Compound  Space group  Theory  Remark  Average distance d_avg from Mn to the 14 nearest atoms [Å]  Average distance d_avg from V to the 14 nearest atoms [Å]
MnVCo6Ga4  #12  r²SCAN  doubtful  2.630  2.630